DFT results

AM05 predicts that SrB6 (Pm-3m, no. 221) (-2.4% strain applied along the [110] axis) has an energy relative to the unstrained cell of 4.121 meV/atom and a uniaxial stress, positive in tension of -5.310 GPa.

rigid-ion Morse (force field) predicts that Sc2O3 (R-3, no. 148) (pressure: 4 GPa) has an enthalpy relative to the R-3c structure of 112.5 meV/atom.

PBEsol+D3(BJ)-ATM gives ZrGeO4 (I-4m2) (+1.5% biaxial strain in the (110) plane) an energy relative to the unstrained cell of 3.775 meV/atom and a mean in-plane stress, positive in tension of 3.262 GPa.

r2SCAN meta-GGA gives In2AlPAs2 (Imm2) (+4.5% shear strain between [010] and [001]) a calculated band gap of 1.00 eV.

PBE+D3(BJ) predicts that AuAlI4 (R-3m, no. 166) (pressure: 1 GPa) has a change in volume of -3.458 %.

HSE03 gives Cs2InYBr6 (Fm-3m, no. 225) (constrained to the Cs2NaYBr6 lattice) a calculated band gap of 2.54 eV.

optB86b-vdW gives Ag2TaNbO6 (R3) (+4.5% biaxial strain in the (0001) plane) a calculated smallest direct gap of 1.911 eV.

rVV10 gives Cs2Se (P63/mmc, no. 194) (remark: doubtful) a hole mass (harmonic mean over directions) of 0.849 m_e.

GLLB-SC gives K2Sn2AsSb (P3m1) (+2% uniaxial strain along [1-100]) a calculated band gap of 0.58 eV.

vdW-DF2 gives Ba2BiTaO6 (Pmm2, no. 25) ((100) in-plane biaxial strain of +1.5%) an energy relative to the unstrained cell of 3.272 meV/atom and a mean in-plane stress, positive in tension of 1.802 GPa.

AM05 predicts that Ba2NbZrO6 (P4/mmm, no. 123) has a density of states at the Fermi level of 0.215 states/eV per atom.

GGA-PBEsol predicts that TiSiC2 (P3m1) (+1% biaxial strain in the (0001) plane) has a strain normal to the (0001) plane of -0.602 %.

r2SCAN meta-GGA gives AgCu2Sn (R3m, no. 160) a density of states within about 0.2 eV of the Fermi level of 0.212 states/eV per atom.

GGA-PBEsol gives a freestanding sheet of CdO a density of states within about 0.2 eV of the Fermi level of 0.083 states/eV per atom.

SevenNet-l3i5+D3(BJ) (machine-learned potential) predicts that In2NP (Pmc21, no. 26) (uniaxially strained by +2% along [100], zero transverse strain) has a lowest optical phonon at the zone centre (negative if imaginary) of 60.29 cm⁻¹.

GGA-PBE gives NaP2BiSe6 (P21, no. 4) ((001) in-plane biaxial strain of +0.5%) a hole mass (harmonic mean over directions) of 1.284 m_e, an energy relative to the unstrained cell of 0.105 meV/atom and a mean in-plane stress, positive in tension of 0.167 GPa.